{"compound": "Ti2W", "space_group": "I4/mmm, #139", "system": "neutral boron at an interstitial site, 27-atom supercell, Ti-rich conditions", "method": "GGA-PBEsol", "ΔE_f [eV]": 0.13}
{"compound": "Ti3VN2", "space_group": "Imma, #74", "method": "mBEEF", "remark": "doubtful: it includes the strain energy of another functional's geometry", "ΔE_f [eV atom⁻¹]": -1.26}
{"compound": "Rh6Mg4InGa", "space_group": "I4/mmm, #139", "method": "MS1", "remark": "doubtful: it includes the strain energy of another functional's geometry", "mixing energy relative to Rh3Mg2In and Rh3Mg2Ga in the P4/mmm structure [meV atom⁻¹]": 19.52}
{"compound": "La2Rh3CuAl4", "space_group": "P-4m2, #115", "system": "substitutional platinum impurity at the rhodium site (4-fold site), 1 in every 12 substituted", "method": "SevenNet-l3i5 (machine-learned potential)", "substitution energy [eV]": -0.65}